Calculated properties

Within r2SCAN+rVV10, a surface Ta atom (bonded to 10 Ta, and to O and C of the adsorbate; 0.1 Å above the adsorbate-free surface's top heavy atom; one of 5 alike) beside the adsorbed product of the step Mo(CO)6 → Mo(CO)5* + CO* on bare Ta(110) (coverage 0.81 per nm²) (remark: the product may have lower forms) is found to have a Ta-Ta bond length (min) of 2.81 angstrom, a maximum Ta–Ta bond length of 3.38 angstrom, a Ta(surface)-O(adsorbate) bond distance of 2.23 angstrom and a Ta(surface)-C(adsorbate) bond distance of 2.35 angstrom.